Simulation summary

In-Ga-O in the amorphous phase (In:Ga at. ratio 3:1), O atom (bonded to 4 In; 3.45 Å from the defect) at an O vacancy (charge 0; the missing O was bonded to 2 In and 2 Ga; nearest metals Ga at 1.8 Å, In at 1.9 Å, Ga at 2.2 Å, In at 2.7 Å and Ga at 3.3 Å) by HSE06 on r2SCAN geometries (remark: such values missed their lab check; a learned potential made the glass; it may ionize in a larger cell) → ¹⁷O QCC (C_Q) -1.92 MHz